1. Cl + Ca system (two neutral atoms in free space), pair energy minus the sum of the isolated-atom energies, lowest state found: scalar-relativistic Hartree-Fock (remark: not checked against measurements) pair interaction energy at an interatomic distance of 1.6 Å 8.923 eV, pair interaction energy at an interatomic distance of 1.8 Å 1.953 eV, pair interaction energy at an interatomic distance of 2 Å -1.551 eV
2. layered hexagonal Al0.67Sc0.33N doped with 2.08 cat% Y, held flat, fully relaxed, single Al31Sc16YN48 SQS: r²SCAN+rVV10 effective coordination number of Al 4.6, average bond length l_av of Al 1.980 Å, effective coordination number of Sc 4.8, average bond length l_av of Sc 2.112 Å, effective coordination number of Y 4.9, average bond length l_av of Y 2.217 Å
3. rock-salt TaC [Fm-3m]: rev-vdW-DF2 nearest-neighbor C-C distance 3.156 Å, shortest C-Ta interatomic distance 2.232 Å, nearest-neighbor Ta-Ta distance 3.156 Å
4. the aqueous cleavage of the Si-N bond of Si(NH2)2(OH)-NHSiH3 (a cluster model of silicon nitride) by water (helped by F⁻), 3 further explicit waters, etchant at 1 mol/L, associative path: PBE0-D3(BJ)/SMD//B3LYP-D4 (remark: this method missed its lab check) Gibbs free energy of association of the separated reactants into the reactant complex at 25 °C 10.0 kJ/mol, free energy of the Si–O bond-forming transition state TS1 relative to the isolated reactants at 25 °C 76.3 kJ/mol, G_rel of the 1st intermediate (adduct, T = 25 °C, referenced to separated reactants) 59.1 kJ/mol, ΔG‡ of TS2 (2 H transfers) measured from the separated reactants at 25 °C 56.4 kJ/mol, G(INT2, adduct) − G(separated reactants) at 25 °C 2.1 kJ/mol, ΔG(INT3, adduct) vs. separated reactants at 25 °C 50.7 kJ/mol